formula  symmetry  case  functional  calculated band gap [eV]  expt.
AlN (aluminum nitride)  F-43m  +2% uniaxial strain along [001]  PBE0+D4  5.18  unstrained AlN (zinc blende, F-43m): band gap 5.34 eV (indirect)
Ag2InScO4  P-3m1  +1% biaxial strain in the (0001) plane  optB88-vdW  0.94  -
Al (aluminum)  Fm-3m  at 4 GPa  revTPSS  0.00  Al (Fm-3m) at ambient pressure: band gap 0 eV (a metal, no gap)
wurtzite gallium(III) nitride  -  -1.5% biaxial strain in the (0001) plane  GGA-PBEsol  1.73  unstrained GaN (wurtzite, P63mc): band gap 3.45 eV (298 K)
Nb5Si3  P63/mcm  -  optB86b-vdW  0.00  Nb5Si3 (I4/mcm): band gap 0 eV (metallic, no gap)
zinc-blende InAs  F-43m  +2% uniaxial strain along [001], other dimensions held  PBE+D3  0.00  unstrained InAs (cubic, F-43m): band gap 0.36 eV (300 K)
La2NiLiSb4  P-4m2  -  revPBE  0.00  -
Y2InGaO6  R3  -  AM05  2.84  -
InSbSeTe2  R3m  -  PBEsol+D3  0.00  -
Ni6Al2BiSb  Pmm2  -  SCAN  0.00  -
Pb2GaNbO6  P4/mmm  -  SCAN  1.55  -
HgZnS2  P3m1  +1.6% uniaxial strain along [0001]  HSE06@PBE  1.22  -